First-principles data

B5N3As2 [Imm2] by PET-OMAD-S (machine-learned potential) → bulk modulus K 222 GPa
B2PAs [P-4m2], +0.75% biaxial strain in the (100) plane by HSE06 hybrid DFT (remark: without LO-TO splitting) → ω_max(Γ) 779 cm-1
ordered Cs1.25K0.75S0.5Se0.5 [Cm], +1.2% uniaxial strain along [100] by DD-RSH-CAM → calculated energy band gap 3.99 eV
γ-CuTi, +1.2% biaxial strain in the (100) plane by GGA-PBEsol (remark: without LO-TO splitting) → ω_max(Γ) 305 cm-1
PdNbZr2 [P4/mmm] by GGA-PBEsol → orientation-averaged ρλ product 10.79 10⁻¹⁶ Ω m², ρ0λ within the basal plane 9.583 10⁻¹⁶ Ω m², ρλ along the c-axis 14.40 10⁻¹⁶ Ω m², Hill-averaged Poisson ratio 0.358, longitudinal wave speed cL in a polycrystal 4.858 km/s, speed of sound (shear waves, polycrystal) 2.282 km/s
HgTiO3 [R-3] by PBEsol+DMFT → largest lasting magnetic moment of any d shell in the paramagnetic regime 0.000 μB, max. instantaneous d moment 1.167 μB
BaMgAg2 [R-3m] by r2SCAN+rVV10+SOC → ΔHf -0.21 eV atom⁻¹
ordered W0.8Mo0.2C [P-6m2] by PET-OMat-S (machine-learned potential) → shear modulus (VRH average) 256.9 GPa, VRH-averaged elastic modulus E 625.7 GPa, C11 676.6 GPa, C12 199.4 GPa, C13 172.0 GPa, C33 909.3 GPa